Computed values

formula; space group; case; theory; remark; result
trigonal BaMg₂N₂; #164; -; r2SCAN; -; "modulus of rigidity 63 GPa; Young modulus 154 GPa"
hexagonal Hf₅CuPb₃(101̄0) slab; #193; -; r2SCAN; -; E_surf 1.25 J/m²
orthorhombic Co₂Ir; #63; non-spin-polarized; r²SCAN+rVV10; -; "crystal density 15.04 g/cm³; cohesive energy of the solid 5.56 eV atom⁻¹; total DOS at the Fermi energy 2.02 per eV per atom"
monoclinic TiV₃O₉; #9; -; r²SCAN+U (on a learned potential's structures, which DFT didn't relax again where its forces were small, with any size correction from that potential's own relaxations); -; lowest energy barrier for long-range migration of interstitial Cu 0.467 eV
monoclinic Zn₂Ta₂O₇; #12; -; r²SCAN+rVV10; -; magnetization M 0.00 μB/atom
cubic Co₄Ga₃Ge; #229; -; r2SCAN; -; mean E_vac for a set of vacancies 0.19 eV
orthorhombic YAlGeO₅; #55; -; G0W0@r²SCAN, before the exciton; -; one-shot GW bandgap before subtracting the exciton binding energy 6.99 eV
orthorhombic Ca₃Pd₂AsP₂(001) slab; #63; -; RPBE; on the CaPd side of (001), next to Ca and Pd; RPBE energy of H₂ fragments coadsorbed on neighboring sites -0.23 eV
CaGe2; P-3m1; -; r²SCAN+rVV10; -; formation energy from the elements -0.55 eV atom⁻¹
monoclinic Ca₂HoTaO₆; #14; -; HSE06; -; formation energy from the elements -3.30 eV atom⁻¹
tetragonal Ti₄Nb₃Al₉; #123; -; r2SCAN; -; magnetization M 0.00 μB/atom
orthorhombic BaLaAlO₄(001) slab; #19; -; r2SCAN; -; E_surf 1.09 J/m²
cubic Lu₂HgO₄; #227; -; r2SCAN; -; "crystal density 9.72 g/cm³; energy above the convex hull of competing phases 85 meV atom⁻¹; cohesive energy of the solid 5.71 eV atom⁻¹"
orthorhombic Gd₃Si₂O₈Br; #46; -; HSE06; -; theoretical bandgap 5.67 eV
Na2AsS3; C2/m; -; HSE06; -; formation energy from the elements -0.78 eV atom⁻¹
monoclinic ordered GdI₀.₅Cl₂.₅; #6; -; r2SCAN; -; "crystal density 4.43 g/cm³; energy above the convex hull of competing phases 21 meV atom⁻¹; cohesive energy of the solid 4.39 eV atom⁻¹"
hexagonal Pb₅Nb₃O₁₂F(0001) slab; #176; -; r2SCAN; -; adsorption energy of intact H₂ (r²SCAN) -0.06 eV
orthorhombic Sr₂ThO₄(010) slab; #55; -; the study of adsorption in HSE06+D4 (starting from r²SCAN's structures); -; adsorption energy of chlorine from HSE06 with the D4 dispersion correction 0.14 eV
hexagonal Ca₂HgN; #194; -; r2SCAN; -; "crystal density 5.53 g/cm³; energy above the convex hull of competing phases 24 meV atom⁻¹; cohesive energy of the solid 3.15 eV atom⁻¹; total DOS at the Fermi energy 0.38 per eV per atom"
tetragonal Ga₂MoO₆; #136; -; r²SCAN+rVV10; -; atomic volume 10.2 Å³/atom
orthorhombic Pr₃Cu₄Sn₄(011) slab; #71; -; r2SCAN; on (011), N next to Pr, H to Pr and Sn; "dissociation barrier of adsorbed NH₃ (r2SCAN) 1.36 eV; dissociative adsorption barrier of gas-phase NH₃ (r2SCAN) 0.37 eV; energy of dissociatively adsorbed NH₃ with adjacent fragments, using the r²SCAN functional -0.60 eV; transition-state energy ETS for dissociative adsorption of NH₃ (r²SCAN) 0.369 eV"
cubic La₃IrCl₃(110) slab; #214; -; r2SCAN; -; adsorption energy of intact CH₄ (r²SCAN) -0.22 eV
orthorhombic ordered Ge₀.₇₅Si₀.₂₅Te(210) slab; #31; -; the study of adsorption in HSE06 (starting from r²SCAN+rVV10's structures); at this coverage; hybrid-DFT (HSE06) adsorption energy for *H 0.20 eV
triclinic Lu₈NiGe₃O₂₀; #1; -; r2SCAN; -; magnetization M 0.00 μB/atom
MgS2O7; P-1; (01-1) surface; r2SCAN; -; VBM depth below vacuum 8.78 eV
cubic Ta₂CrRe(331) slab; #225; -; r2SCAN; -; E_surf 3.05 J/m²
monoclinic Cu₃In₂GaSe₆; #5; -; HSE06; -; "theoretical direct gap Eg^dir 0.99 eV; theoretical SOC-corrected band gap 0.91 eV"
cubic Hf₂MoHg(110) slab; #225; -; the study of adsorption in HSE06+D4 (starting from r²SCAN's structures); -; adsorption energy of hydrogen from HSE06 with the D4 dispersion correction -1.331 eV
rhombohedral Sr₃Ga₂O₆; #166; -; r²SCAN+U; -; formation energy from the elements -2.69 eV atom⁻¹
rhombohedral Sr₂LaN₂; #166; -; r²SCAN+rVV10; -; atomic volume 24.8 Å³/atom
monoclinic Sc₂GeO₅; #15; -; r²SCAN+rVV10; -; formation energy from the elements -3.12 eV atom⁻¹
tetragonal Mo₃Si₄(103) slab; #139; -; r2SCAN; -; work function Φ 4.90 eV